Simulation summary

- PdPt3Mo2 (110) surface in Pmm2, 4.5 Å slab: PBEsol surface energy 2.16 J/m2
- Ti5Hf2N7 in P-1, substitutional Bi impurity at the Ti site (Bi_Ti) (site 3 of 3), substitution level 1/10: PBEsol density of states within about 0.4 eV of the Fermi level 0.369 states/eV per atom
- ordered Cd0.5Zn0.5WO4 in P2: PBE bulk modulus 105 GPa
- In2NAs (11-20) surface in R3m, 7.7 Å slab: PBEsol computed smallest direct gap 0.495 eV
- InNaF4 (11-20) surface in R-3m, 7.8 Å slab: LDA ionization potential 8.46 eV
- Pt19AuHg4P4 in I4/mmm: r2SCAN density of states within about 0.4 eV of the Fermi level 0.373 states/eV per atom
- Sn3SSe2 (10-10) surface in P-3m1, 7.2 Å slab: HSE06 computed band gap 1.14 eV
- VMoSeTe3 in P3m1, neutral Mo-on-Te antisite defect (Mo_Te) (site 3 of 3), 24-site supercell, all Δμ = 0 relative to the elemental phases: LDA (remark: doubtful: it includes the strain energy of another functional's geometry) formation energy 4.47 eV